DFT results

| Compound | Symmetry | Case | Functional | Remark | Result |
|---|---|---|---|---|---|
| atomic H overlayer on Si-terminated IrSi(011), with axes b < a < c | - | supercell area of 1.57 nm² | rev-vdW-DF2 | - | work function Φ at 0.6 nm⁻² 4.90 eV; layer-averaged Bader charge of the adsorbates at a surface density of 0.6 nm⁻² -0.07 e; work function Φ at 7.6 nm⁻² 5.07 eV; layer-averaged Bader charge of the adsorbates at a surface density of 7.6 nm⁻² -0.35 e; work function Φ at 10.2 nm⁻² 5.08 eV; layer-averaged Bader charge of the adsorbates at a surface density of 10.2 nm⁻² -0.35 e |
| Cu | #225 | free-standing 0.72 nm thick (100) film, 4 monolayers | r2SCAN meta-GGA | this method missed its lab check on elements' work functions | work function 4.54 eV |
| Ru(0001), with a quarter layer of O in hcp hollows (2×2) | - | full inhibitor layer of aniline (bound by aniline → C6H6N* + ½ H2), 1.76 nm² cell, 4.0 molecules per nm² | r²SCAN+rVV10 | some protons have moved | work function 3.37 eV |
| pseudomorphic Mg on clean Ti-terminated TiN(111) | - | 3-ML overlayer | r²SCAN+rVV10 | the slab's magnetism may be an artefact | work function 3.95 eV; shortest distance between the first layer and substrate Ti atoms 3.02 Å; top-layer spin magnetic moment per atom (Hirshfeld, absolute value) 0.00 μB |
| Pd2Si (palladium silicide) | #189 | free-standing 0.56 nm thick (10-10) film, 7-atomic-layer slab, Pd-terminated on both sides, unrelaxed spacing of 0.34 Å to the subsurface Si layer | r2SCAN meta-GGA | this method missed its lab check on elements' work functions | work function 4.73 eV |
| coherently strained Ni on Cu(110) | - | 2-ML overlayer | r²SCAN+rVV10 | - | work function 4.57 eV; shortest distance between the first layer and substrate Cu atoms 2.56 Å; Bader charge per atom in the first layer -0.04 e; top-layer spin magnetic moment per atom (Hirshfeld, absolute value) 0.91 μB; d-band center (ε_d) of the topmost layer relative to E_F -1.74 eV |
| an adlayer of Cp on Co(0001) | - | 1.33 nm² cell | rev-vdW-DF2 | - | work function Φ at 3.0 nm⁻² 3.59 eV; layer-averaged Bader charge of the adsorbates at a surface density of 3.0 nm⁻² -0.60 e |
| single rhenium atom on free-standing graphene with a V6 hexavacancy (one ring) | - | landing site, 66 atoms in the sheet supercell | r²SCAN+rVV10 | - | work function of the atom-bearing side 4.97 eV |
| CN adlayer on the Si-terminated CoSi2(111) surface | - | supercell area of 1.12 nm² | rev-vdW-DF2 | - | work function Φ at 0.9 nm⁻² 5.11 eV; layer-averaged Bader charge of the adsorbates at a surface density of 0.9 nm⁻² -1.33 e; work function Φ at 3.6 nm⁻² 5.83 eV; layer-averaged Bader charge of the adsorbates at a surface density of 3.6 nm⁻² -0.93 e; work function Φ at 5.4 nm⁻² 6.07 eV; layer-averaged Bader charge of the adsorbates at a surface density of 5.4 nm⁻² -0.92 e |
| an adlayer of TaCp on Si-terminated TaSi2(10-12) | - | 2.04 nm² cell | rev-vdW-DF2 | the surface itself rearranges | work function Φ at 3.4 nm⁻² 3.77 eV; layer-averaged Bader charge of the adsorbates at a surface density of 3.4 nm⁻² 0.51 e |
| Ir-Al compound IrAl | #221 | free-standing 4.02 nm thick (110) film, 19 monolayers | PBEsol on rescaled r²SCAN geometries | this method missed its lab check on elements' work functions | work function 5.13 eV |
| an adlayer of SiF on W(110) | - | 1.14 nm² cell | rev-vdW-DF2 | - | work function Φ at 0.9 nm⁻² 5.31 eV; layer-averaged Bader charge of the adsorbates at a surface density of 0.9 nm⁻² -0.32 e; work function Φ at 2.6 nm⁻² 5.83 eV; layer-averaged Bader charge of the adsorbates at a surface density of 2.6 nm⁻² -0.30 e; work function Φ at 5.3 nm⁻² 6.17 eV; layer-averaged Bader charge of the adsorbates at a surface density of 5.3 nm⁻² -0.20 e |
| atomic iodine adsorbed as a layer on Si-terminated C54-TiSi2(111) | - | supercell area of 1.36 nm² | rev-vdW-DF2 | - | work function Φ at 4.4 nm⁻² 4.78 eV; layer-averaged Bader charge of the adsorbates at a surface density of 4.4 nm⁻² -0.38 e; work function Φ at 5.1 nm⁻² 4.95 eV; layer-averaged Bader charge of the adsorbates at a surface density of 5.1 nm⁻² -0.37 e; work function Φ at 5.9 nm⁻² 4.99 eV; layer-averaged Bader charge of the adsorbates at a surface density of 5.9 nm⁻² -0.37 e |
| RhSi (rhodium silicide) | #62 | free-standing 0.75 nm diameter [010] nanowire, 10-atom Rh5Si5 repeat unit | RPBE on rescaled r²SCAN geometries | this method missed its lab check on elements' work functions | work function 4.18 eV |
| an adlayer of CN on Al-terminated Al3Ti(110) | - | 1.4 nm² cell | rev-vdW-DF2 | the surface itself rearranges | work function Φ at 2.9 nm⁻² 4.33 eV; layer-averaged Bader charge of the adsorbates at a surface density of 2.9 nm⁻² -2.35 e; work function Φ at 4.3 nm⁻² 4.51 eV |
| cubic TaN(100) from a bare start, with 2.6 N per nm² substituted, each by 3 F | - | 0.77 nm² supercell | r²SCAN+rVV10 | r2SCAN+rVV10's magnetism here may be an artefact; the starting surface has a lower form | work function 5.40 eV; ΔWF vs. unmodified surface 2.27 eV |
| CHC adlayer on the Si-terminated NiSi2(111) surface | - | supercell area of 1.15 nm² | rev-vdW-DF2 | - | work function Φ at 0.9 nm⁻² 4.66 eV; layer-averaged Bader charge of the adsorbates at a surface density of 0.9 nm⁻² -1.50 e |
| pseudomorphic Nb on Au(100) | - | 1 monolayer | r²SCAN+rVV10 | - | work function 4.75 eV; shortest distance between the first layer and substrate Au atoms 2.86 Å; Bader charge per atom in the first layer 0.55 e; top-layer spin magnetic moment per atom (Hirshfeld, absolute value) 0.18 μB; d-band center (ε_d) of the topmost layer relative to E_F 0.51 eV |
| layer of adsorbed C2H5C5H4 on a Rh(211) slab | - | supercell area of 1.78 nm² | rev-vdW-DF2 | at best metastable in rev-vdW-DF2; a forced packing, past saturation | work function Φ at 4.5 nm⁻² 4.03 eV; layer-averaged Bader charge of the adsorbates at a surface density of 4.5 nm⁻² -0.24 e |
| coherently strained Os on Pd(110) | - | 1 ML coverage | r²SCAN+rVV10 | the program warned about an electronic state; the slab's magnetism may be an artefact | work function 4.94 eV; shortest distance between the first layer and substrate Pd atoms 2.54 Å; Bader charge per atom in the first layer 0.13 e; top-layer spin magnetic moment per atom (Hirshfeld, absolute value) 0.74 μB; d-band center (ε_d) of the topmost layer relative to E_F -1.59 eV |
| pseudomorphic Ir on Rh(110) | - | 3 monolayers | r²SCAN+rVV10 | the slab's magnetism may be an artefact | work function 4.97 eV; shortest distance between the first layer and substrate Rh atoms 2.66 Å; Bader charge per atom in the first layer -0.05 e; top-layer spin magnetic moment per atom (Hirshfeld, absolute value) 0.04 μB; d-band center (ε_d) of the topmost layer relative to E_F -2.26 eV |
| initially bare Ni(111), after adsorbing 19.2 Cl per nm² | - | 0.62 nm² cell | r²SCAN+rVV10 | a lower structure may exist; a rebuilt layer, which a real surface needn't reach; this method missed its lab check on level shifts | work function 5.86 eV; ΔWF vs. unmodified surface 0.92 eV |
| adlayer of Me-amd on Al-terminated RuAl(100) | - | 1.61 nm² cell, Me-amd: N,N'-dimethylacetamidinate | rev-vdW-DF2 | at best metastable in rev-vdW-DF2; a forced packing, past saturation | work function Φ at 5.0 nm⁻² 3.18 eV; layer-averaged Bader charge of the adsorbates at a surface density of 5.0 nm⁻² -0.92 e |
| Mo | #229 | free-standing 0.67 nm thick (110) film, 3-atomic-layer slab, ordered F adsorption on the top side at a coverage of 7.1 × 10¹⁴ atoms/cm² | PBEsol on rescaled r²SCAN geometries | this method missed its lab check on elements' work functions | mean work function φ (upper and lower surfaces) 5.01 eV |